compound & symmetry & case & measured & method & result \\
\hline
scheelite-type BaMoO$_4$ & I4$_1$/a, no. 88 & - & optical gap 4.3 eV (scheelite, powder, solid-state synthesis at 900 C, crystallite size 154 nm, UV-Vis absorption) & RS-DDH & theoretical maximum gap around the Fermi energy 6.732 eV; theoretical energy separation between the highest filled and lowest empty states 6.732 eV \\
GaAl$_3$B$_2$P$_6$ & C2, no. 5 & neutral copper at an interstitial site (Cu$_\text{i}$), 36-atom supercell & - & r2SCAN+SOC & theoretical maximum gap around the Fermi energy 0.822 eV; theoretical energy separation between the highest filled and lowest empty states 0.000 eV \\
chalcopyrite CdGeAs$_2$ & - & substitutional ruthenium impurity at the germanium site (Ru$_\text{Ge}$), dopant: Ru, 25% & undoped CdGeAs2 (chalcopyrite, I-42d): band gap 0.53 eV (298 K) & HSE06 & theoretical maximum gap around the Fermi energy 0.526 eV; theoretical energy separation between the highest filled and lowest empty states 0.526 eV \\
ScZrTaO$_6$ & P4$_2$nm, no. 102 & neutral scandium-on-zirconium antisite (Sc$_\text{Zr}$), 36-atom supercell & - & HSE06 & theoretical maximum gap around the Fermi energy 4.780 eV; theoretical energy separation between the highest filled and lowest empty states 0.000 eV \\
AlAsO4 & Cmmm & N substituting for O (next to 2 Al and 1 As), 1 in 32 & - & HSE06 & theoretical maximum gap around the Fermi energy 3.216 eV; theoretical energy separation between the highest filled and lowest empty states 3.216 eV; net μ$_{spin}$ per cell 1 μB; maximum spin magnetic moment on a single atom 0.678 μB \\
Ag$_2$Te$_3$Mo$_3$O$_{16}$ & C2, no. 5 & - & band gap 2.85 eV & GW (G₀W₀@r2SCAN) & theoretical maximum gap around the Fermi energy 3.516 eV; theoretical energy separation between the highest filled and lowest empty states 3.516 eV \\
NaYO$_2$ & C2/c, no. 15 & neutral sodium-on-yttrium antisite (Na$_\text{Y}$) (site 2 of 2), 32-atom supercell & - & DD-RSH-CAM & theoretical maximum gap around the Fermi energy 4.347 eV; theoretical energy separation between the highest filled and lowest empty states 2.044 eV; net μ$_{spin}$ per cell 2 μB; maximum spin magnetic moment on a single atom 0.806 μB \\
GdSeO3Cl & Pnma & - & - & HSE06 & theoretical maximum gap around the Fermi energy 6.080 eV; theoretical energy separation between the highest filled and lowest empty states 6.080 eV; maximum spin magnetic moment on a single atom 6.925 μB \\
Na$_4$TiO$_4$ & P$\bar{1}$, no. 2 & neutral vacant oxygen site (Vac$_\text{O}$) (site 4 of 4), 36-atom supercell & - & HSE06 & theoretical maximum gap around the Fermi energy 2.928 eV; theoretical energy separation between the highest filled and lowest empty states 2.024 eV \\
Ga$_2$Al$_2$As$_3$Sb & P3m1, no. 156 & neutral antimony-on-arsenic antisite (Sb$_\text{As}$) (next to 1 Al and 3 Ga), 32-atom supercell & - & HSE06 & theoretical maximum gap around the Fermi energy 0.821 eV; theoretical energy separation between the highest filled and lowest empty states 0.821 eV \\
ordered ZnSe$_{0.125}$Te$_{0.875}$ & Cm, no. 8 & neutral vacant tellurium site (Vac$_\text{Te}$) (site 2 of 5), 32-atom supercell & - & HSE06 & theoretical maximum gap around the Fermi energy 1.900 eV; theoretical energy separation between the highest filled and lowest empty states 1.900 eV \\
Sb$_6$S$_4$Se$_2$Te$_3$ & - & neutral antimony-on-sulfur antisite (Sb$_\text{S}$) (site 3 of 4) in a sheet, 30-atom supercell & - & GAM & theoretical maximum gap around the Fermi energy 0.637 eV; theoretical energy separation between the highest filled and lowest empty states 0.000 eV \\